DFT results

Compound, Symmetry, Case, Theory, Result
WHfCAl, "R3m, #160", on the lattice of WTiCAl, DFT-PBE, mean distance to the nearest neighbour 2.280 Å; mean distance from the Hf site to its 3 nearest neighbours 2.187 Å
Al2Ti, "Fm-3m, #225", on the lattice of PtAl2, DFT-PBEsol, mean distance to the nearest neighbour 2.557 Å; mean distance from the Ti site to its 8 nearest neighbours 2.557 Å